| Formula | Symmetry | System | Functional | Remark | Result |
|---|---|---|---|---|---|
| Co6 Mg1 Ta1 | P4/mmm, #123 | - | GGA-PBEsol | - | transverse speed of sound in a polycrystal 2.775 km/s; elastic Debye temperature 408.1 K |
| BaSb5O8 | P4/m | - | r2SCAN+D3(BJ) | - | volume 16.6 Å³/atom |
| Mg2Cu4SiGeS6Se2 | Cm | at 5 GPa | GGA-PBEsol | - | hole mass (harmonic mean over directions) 0.505 m_e |
| C2H8CdN2O4Te2 | P2_1/c, #14 | under 8 GPa | N12 | - | mean electron mass 1.15 m_e |
| Ge1 Ni2 O4 | Fd-3m, #227 | under 7.5 GPa | HSE | - | net moment 0.57 μB/atom |
| Na2Hg2CaBi2 | R-3m | +1% biaxial strain in the (0001) plane | r2SCAN+SOC | - | density of states within about 0.2 eV of the Fermi level 0.342 states/eV per atom |
| Nb5 Rh1 | C2/m, #12 | - | GGA-PBEsol | - | volume 16.8 Å³/atom |
| Mg1 Na2 S3 Se1 Zr1 | C2/m, #12 | C2/m atomic arrangement with 50% mixed pairs | WC | doubtful: it includes the strain energy of another functional's geometry | energy relative to the Pm order -4.835 meV/atom |
| Ca1 Se4 Sr1 | Imma, #74 | - | r²SCAN | - | density of states within about 0.4 eV of the Fermi level 0.334 states/eV per atom |
| Al4 Co1 Cu1 Nb2 | R-3m, #166 | - | SevenNet-0 (machine-learned potential) | - | lowest optical phonon at the zone centre (negative if imaginary) -29.54 cm⁻¹ |
| Al1 B8 In1 P6 Sb4 | Pm, #6 | ε_[010] = +2%, uniaxial | GGA-PBEsol | - | volume 16.3 Å³/atom |
| InGaS3 | P61 | at 1.5 GPa | r²SCAN | - | mean electron mass 0.25 m_e |
| Be2SnPbBi4 | I-4 | - | PET-OMAD-S (machine-learned potential) | without LO-TO splitting | top optical phonon 460 cm-1 |
| Au1 Ge2 Sr1 | Cmcm, #63 | ε_biax = +2% in the (001) plane | BLYP | - | density of states within about 0.2 eV of the Fermi level 0.355 states/eV per atom |
| Cu1 O6 Pt1 Sr3 | C2/c, #15 | - | GGA-PBEsol | - | largest spin moment on one atom 0.561 μB |
| Ge6 S1 Se6 Sn1 | R3m, #160 | - | GGA-PBEsol | doubtful: it relaxed to a cell whose proportions differ from the given one's by over 8% | volume 22.1 Å³/atom |